Simulation summary

monoclinic Y2Lu2S5O in C2, #5; DFT (r2SCAN); avg. distance from O to its 4 NNs 2.359 Å; avg. distance from S to its 4 NNs 2.715 Å